Computed values

When sodium iron arsenide (P4/nmm) is calculated with SevenNet-l3i5 (machine-learned potential), the volume per atom is 17.8 Å3/atom.

When copper thiogallate (Pmn2₁) is calculated with PET-MAD-S 1.6 (machine-learned potential), the heat of formation is -0.65 eV per atom.